DFT results

- ScZrN2 in R-3m: DFT-r2SCAN magnetic moment 0.00 μB/atom
- hexagonal TlNiF3 in No. 194: DFT-PBE magnetic moment 0.00 μB/atom [lab value: TlNiF3 (6H, P63/mmc): saturation moment per atom = 0.084 μB (77 K)]
- cubic Th6InAlC2 in No. 225: DFT-r2SCAN magnetic moment 0.00 μB/atom
- hexagonal Ta3Ni3B2P in No. 189: DFT-r2SCAN magnetic moment 0.00 μB/atom
- Ni3VS4 in C2/m: DFT-r2SCAN magnetic moment 0.12 μB/atom
- Ba4Fe4O11 in C2/m: DFT-r2SCAN magnetic moment 0.00 μB/atom
- SrMn3O4 in Pmn21: r2SCAN+U magnetic moment 0.62 μB/atom
- hexagonal Os3P in No. 194: DFT-PBE magnetic moment 0.00 μB/atom
- chalcopyrite AgInSe2 in I-42d: HSEsol magnetic moment 0.00 μB/atom
- orthorhombic cobalt metagermanate in No. 70: r2SCAN+U magnetic moment 0.00 μB/atom
- trigonal La2Mg3N4 in No. 164: DFT-r2SCAN magnetic moment 0.00 μB/atom
- FeHfCl6 in R-3: r2SCAN+rVV10 magnetic moment 0.50 μB/atom